Calculated properties

- KRhSe2 (R-3m), +2% uniaxial strain along [0001]: MVS hole mass (harmonic mean over directions) 1.327 m_e
- Lu6O3N2 (C2/m), (100)-plane biaxial strain: -0.75%: PBEsol calculated band gap 0.00 eV